When CdIn2Se2Te2 (C2) is calculated with PBEsol+D3(BJ), the volume is 30.1 Å^3/atom.